Calculated properties

Within r²SCAN, Ti2NbSi (space group Cmcm) is found to have a volume of 16.3 Å³ per atom.
MgGe3Br8 (space group R-3m, #166) was studied in r²SCAN+rVV10, where its volume equals 28.7 Å³ per atom.
Within r²SCAN, Ni12InSb3 (space group P4/mmm) is found to have a volume of 12.6 Å³ per atom.
Within r²SCAN+rVV10, Ca3Pd2Sb4 (space group C2/m, #12) is found to have a volume of 24.9 Å³ per atom.